Computed values

[RPBE] Al-Li compound Al3Li in Pm-3m, Cl at a vacancy of Al near Al on Li's site (remark: not checked against measurements; may not be converged with the cell's size): formation energy relative to that of off-center Cl on Li's site = -0.87 eV